- Zn3InAlSe5S (R3, #146): CAM-B3LYP calculated band gap 5.03 eV